Computed values

formula; case; method; remark; result
GaN(0001) fully covered by OH and H2O in a 3:1 ratio, one per top Ga site; (dimethylamino)trimethylsilane adsorbed, 1.05 nm² slab cell, gas phase at 10 Pa; transition-state theory on optB88-vdW//r²SCAN+rVV10; "not checked against measurements; the polar slab has an unscreened field; the slab has a lower form"; log10(equilibrium coverage) of the molecularly adsorbed species at 250 °C, as a fraction of sites and with reactions neglected -7.0
gaseous Cu(O2CH)2⁻; singlet, rearranged, anion of: bis(formato)copper; ωB97X-D3(BJ); -; Hirshfeld atomic charge of Cu 0.32 e